Calculated properties

## rhodium deposition on Rh(100) by thermal ALD cycles of an (EtCp)Rh(chd) dose, exposure to O2 and a final H2 step, doses: 10 Pa for 2 s then 100 Pa for 10 s then 100 Pa for 10 s, with 5 s purges, chd: 1,3-cyclohexadiene
a mean-field microkinetic model on optB88-vdW//rev-vdW-DF2 (worse than guessing on published processes) results
remark: this model missed its lab check; the model has no sink for the precursor's carbon, so any that stays limits growth; no sign that the precursor is stable; saturation is unsure, as dense layers rebuild the surface
highest temperature of the ALD window (scanned from 50 to 400 °C): 400 °C